According to HSE06 at r²SCAN's lattice, antisite Si on the C sublattice adjacent to Mg at the Si position in 4H-SiC (4H, q = -1, point group C3v) has a ⟨d(Mg–C)⟩ over 3 C neighbors of the defect Mg of 2.033 Å.